Compound; Symmetry; System; Functional; Remark; Defect formation energy [eV]
RuTaLiSi; #216; neutral Si-site vacancy, 32-atom cell, chemical potentials of the pure elements; LDA; doubtful: it includes the strain energy of another functional's geometry; 5.09
Mn₂CdBr₆; -; neutral Br-site vacancy in a sheet, 36-atom cell, chemical potentials of the pure elements; HSE06; doubtful: it includes the strain energy of another functional's geometry; 3.99
Bi₄Au₂Rh; #12; neutral Rh-site vacancy, 28-atom cell, chemical potentials of the pure elements; PBEsol; -; 0.40
Ga₃InP₂As₂; #38; neutral Li interstitial, 32-atom cell, chemical potentials of the pure elements; HSE06; doubtful: it includes the strain energy of another functional's geometry; 0.57
Ti3RhZn2; P4mm; neutral C interstitial, 24-atom cell, from the pure elements; PBEsol; -; -0.12
VMo₃S₆Se₂; #8; neutral vanadium antisite on the Mo site (next to 6 S), 24-atom cell, chemical potentials of the pure elements; LDA; doubtful: it includes the strain energy of another functional's geometry; 0.00
Pt₅SSe₈Te; #156; neutral Se antisite on the Pt site (site 1 of 5), 45-atom cell, chemical potentials of the pure elements; optB88-vdW; doubtful: it includes the strain energy of another functional's geometry; 1.55
Fe₁₅Si; #221; neutral Fe-site vacancy (site 1 of 4), 32-atom supercell, Fe-rich conditions; PBEsol; -; 2.39